hexagonal Sc₃GaO in No. 194, Al on the Ga site, 1 out of 6 | r2SCAN meta-GGA | a: 6.139 Å | c-axis length: 5.106 Å | avg. dopant–NN distance (12 neighbors): 3.085 Å | relative change in mean atomic volume: 0.548 %
monoclinic Sn₂Ge₃STe₄ in No. 8 | DFT (PBEsol) (remark: doubtful: the cells may differ in a second way, such as a distortion that only some of them made, so their differences needn't come from the stated change) | a: 7.390 Å | b lattice parameter: 4.196 Å | c-axis length: 17.29 Å | ⟨d_NN⟩: 2.789 Å
monoclinic In₂Ga₅P₇ in No. 8, Hf on the In site (site 2 of 2), 1 out of 4 | r2SCAN meta-GGA | a: 13.09 Å | b lattice parameter: 3.937 Å | c-axis length: 11.87 Å | avg. dopant–NN distance (4 neighbors): 2.502 Å | relative change in mean atomic volume: 0.085 %
rhombohedral ordered Mg₀.₂Zn₀.₈O in No. 160, N on the O site (site 4 of 5), 6.67% N-doped | r2SCAN meta-GGA | a: 3.230 Å | c-axis length: 39.30 Å | avg. dopant–NN distance (4 neighbors): 1.985 Å | relative change in mean atomic volume: 0.320 %
β-magnesium molybdate, Ag on the Mo site (site 1 of 2), 1 out of 4 | HSE06 hybrid DFT | a: 10.75 Å | b lattice parameter: 8.715 Å | c-axis length: 7.020 Å | avg. dopant–NN distance (4 neighbors): 1.948 Å | relative change in mean atomic volume: -1.897 %
ε-diindium trisulfide, Se on the S site, 1 out of 24 | HSE06 hybrid DFT | a: 6.602 Å | c-axis length: 17.71 Å | avg. dopant–NN distance (4 neighbors): 2.711 Å | relative change in mean atomic volume: 0.777 %
tetragonal ordered Hf₀.₅Ti₀.₅Zn in No. 123, Nb on the Ti site, 1 out of 8 | r2SCAN meta-GGA | a: 3.214 Å | c-axis length: 6.378 Å | avg. dopant–NN distance (8 neighbors): 2.757 Å | relative change in mean atomic volume: 0.398 %
stannite BeCu₂SnS₄ | r2SCAN meta-GGA | a: 5.234 Å | c-axis length: 10.70 Å
cubic CuAl₇ in No. 225 | r2SCAN meta-GGA | a: 7.877 Å
trigonal LaH₆P₃O₁₂ in No. 143, Si on the P site, 1 out of 9 | HSE06 hybrid DFT | a: 6.835 Å | c-axis length: 6.129 Å | avg. dopant–NN distance (4 neighbors): 1.613 Å | relative change in mean atomic volume: 0.921 %
Nb3S4 in P63/m | r2SCAN meta-GGA | a: 9.629 Å | c-axis length: 3.396 Å; vs expt.: a = 9.581, c = 3.375 Å (hexagonal)
orthorhombic Ti₃AgCu₄ in No. 25, Ni on the Ag site, 1 out of 4 | r2SCAN meta-GGA | a: 2.636 Å | b lattice parameter: 8.897 Å | c-axis length: 4.723 Å | avg. dopant–NN distance (12 neighbors): 2.642 Å | relative change in mean atomic volume: -1.771 %